formula & system & method & remark & result \\
\hline
an As dangling bond (backed by one Al, one Ga and one In) near the interface of Al2O3 on As-terminated In0.5Ga0.5As(001) & 1.1 Å into the In0.5Ga0.5As from interface 1, the upper As-terminated (001) face of In0.5Ga0.5As against Al2O3, Fermi level at the VBM of In0.5Ga0.5As, against H2 molecules & r²SCAN & one site in one model; not checked against measurements & formation energy of the charge state +1 defect from the hydrogen-passivated site 0.22 eV; formation energy of the charge state 0 defect from the hydrogen-passivated site 0.50 eV; formation energy of the charge state -1 defect from the hydrogen-passivated site 0.92 eV \\
an N dangling bond (backed by three Ga) near the interface of Si3N4 on the polar faces of GaN & 1.1 Å into the GaN from interface 2, the N face, (000-1), of GaN against Si3N4, Fermi level at the VBM of GaN, against H2 molecules & HISS & one site in one model; not checked against measurements & formation energy of the charge state 0 defect from the hydrogen-passivated site 2.67 eV; formation energy of the charge state -1 defect from the hydrogen-passivated site 4.48 eV \\
SiO2 on Si(001) & Si dangling bond (backed by three Si, a model of the Pb1 centre) near the interface, 0.7 Å into the Si from interface 2, Fermi level at the VBM of Si, against H2 molecules & r²SCAN & one site in one model; not checked against measurements & formation energy of the charge state +1 defect from the hydrogen-passivated site 1.54 eV; formation energy of the charge state 0 defect from the hydrogen-passivated site 1.16 eV; formation energy of the charge state -1 defect from the hydrogen-passivated site 1.85 eV \\
an O dangling bond (backed by two Hf) near the interface of amorphous HfO2 on monolayer MoS2 & 1.2 Å into the amorphous HfO2 from interface 1, Fermi level at the VBM of monolayer MoS2, against H2 molecules & HSE06+D3(BJ) & one site in one model; not checked against measurements & formation energy of the charge state 0 defect from the hydrogen-passivated site 2.88 eV; formation energy of the charge state -1 defect from the hydrogen-passivated site 3.31 eV \\
three-Ga-backed As dangling-bond trap near the HfO2-on-GaAs(110) interface & 1.1 Å into the GaAs from interface 2, the lower (110) face of GaAs against HfO2, Fermi level at the VBM of GaAs, against H2 molecules & r²SCAN & one site in one model; not checked against measurements & formation energy of the charge state +1 defect from the hydrogen-passivated site 1.53 eV; formation energy of the charge state 0 defect from the hydrogen-passivated site 0.66 eV; formation energy of the charge state -1 defect from the hydrogen-passivated site 0.59 eV \\
threefold-coordinated Ge with two O and one Ge neighbours and an unpaired dangling bond, near the GeO2/Ge(001) interface (model 2) & 1.2 Å from interface 1 on the amorphous GeO2 side, E_F at the valence-band top of Ge, relative to molecular H2 & r²SCAN & one site in one model; not checked against measurements & formation energy of the charge state +1 defect from the hydrogen-passivated site 0.59 eV; formation energy of the charge state 0 defect from the hydrogen-passivated site 0.90 eV; formation energy of the charge state -1 defect from the hydrogen-passivated site 1.04 eV \\
trivalent silicon defect bonded to two Si atoms and one O atom near the interface of La-doped HfO2/SiO2 on Si(001) & 0.5 Å into the Si from interface 1, the upper (001) face of Si against SiO2, Fermi level at the VBM of Si, against H2 molecules & r²SCAN & one site in one model; not checked against measurements & formation energy of the charge state +1 defect from the hydrogen-passivated site 1.38 eV; formation energy of the charge state 0 defect from the hydrogen-passivated site 1.32 eV; formation energy of the charge state -1 defect from the hydrogen-passivated site 2.18 eV \\
O dangling bond (backed by one Si) near the interface of SiO2 on Si0.75Ge0.25(001) strained to Si & 5.4 Å into the amorphous SiO2 from interface 1, Fermi level at the VBM of Si0.75Ge0.25, against H2 molecules & r²SCAN & one site in one model; not checked against measurements & formation energy of the charge state -1 defect from the hydrogen-passivated site 2.38 eV \\
C DB backed by three Si atoms near the interface of SiO2 with the polar faces of 4H-SiC, interface model 2 & 0.9 Å into the 4H-SiC from interface 2, the C face, (000-1), of 4H-SiC against SiO2, Fermi level at the VBM of 4H-SiC, against H2 molecules & HISS & one site in one model; not checked against measurements & formation energy of the charge state +1 defect from the hydrogen-passivated site 2.49 eV; formation energy of the charge state 0 defect from the hydrogen-passivated site 2.28 eV; formation energy of the charge state -1 defect from the hydrogen-passivated site 4.48 eV \\
an N dangling bond (backed by two Ga and one Al) near the interface of Si3N4 on the polar faces of Al0.25Ga0.75N & 1.0 Å into the Al0.25Ga0.75N from interface 2, the N face, (000-1), of Al0.25Ga0.75N against Si3N4, Fermi level at the VBM of Al0.25Ga0.75N, against H2 molecules & HSE06 & one site in one model; a nearby site is lower; a lower state of another sort isn't counted; not checked against measurements & formation energy of the charge state 0 defect from the hydrogen-passivated site 1.98 eV \\
near-interface Si dangling bond backed by three Si, HfO2 on Si(001) & 0.6 Å into the Si from interface 1, the upper (001) face of Si against HfO2, Fermi level at the VBM of Si, against H2 molecules & r²SCAN & one site in one model; not checked against measurements & formation energy of the charge state 0 defect from the hydrogen-passivated site 0.96 eV; formation energy of the charge state -1 defect from the hydrogen-passivated site 1.59 eV \\
Ga dangling bond back-bonded to three N atoms near the HfO2/GaN(0001) interface & in GaN at a distance of 0.7 Å from its Ga-face (0001) interface with HfO2 (no. 1), Fermi level at the top of the GaN valence band, taking molecular H2 as the reference & HSE06 & one site in one model; not checked against measurements & formation energy of the charge state +1 defect from the hydrogen-passivated site -1.66 eV; formation energy of the charge state 0 defect from the hydrogen-passivated site 1.22 eV; formation energy of the charge state -1 defect from the hydrogen-passivated site 4.51 eV \\
Si dangling bond with mixed Ge/O/Si backbonding near the interface of a HfO2/SiO2 stack on Si0.5Ge0.5(001) pseudomorphic to Si & 0.6 Å into the Si0.5Ge0.5 from interface 1, the upper (001) face of Si0.5Ge0.5 against SiO2, Fermi level at the VBM of Si0.5Ge0.5, against H2 molecules & r²SCAN & one site in one model; not checked against measurements & formation energy of the charge state +1 defect from the hydrogen-passivated site 1.48 eV; formation energy of the charge state 0 defect from the hydrogen-passivated site 1.22 eV; formation energy of the charge state -1 defect from the hydrogen-passivated site 1.81 eV \\
three-Ga-backed N dangling-bond trap near the SiO2-on-GaN(1-100) interface & 1.0 Å into the GaN from interface 1, Fermi level at the VBM of GaN, against H2 molecules & HISS & one site in one model; not checked against measurements & formation energy of the charge state 0 defect from the hydrogen-passivated site 2.73 eV; formation energy of the charge state -1 defect from the hydrogen-passivated site 4.63 eV \\
N dangling bond (backed by two Si) near the interface of SiO2 on Si3N4 (model 2) & 1.2 Å into the amorphous Si3N4 from interface 2, Fermi level at the VBM of amorphous Si3N4, against H2 molecules & r²SCAN & one site in one model; not checked against measurements & formation energy of the charge state +1 defect from the hydrogen-passivated site 3.24 eV; formation energy of the charge state 0 defect from the hydrogen-passivated site 2.61 eV; formation energy of the charge state -1 defect from the hydrogen-passivated site 3.63 eV \\